At the RPBE level, the (116) surface plane of Ca₂Pt₇AlAs₃ in I4̄m2 (remark: on (116), next to As and Ca) shows an E_ads(dissociated O₂, adjacent fragments, RPBE) of -3.13 eV. According to RPBE, the (145̄0) surface plane of La₃Pd₄ in R3̄ (remark: on (14−50), next to La and Pd) has an E_ads(dissociated O₂, adjacent fragments, RPBE) of -7.55 eV.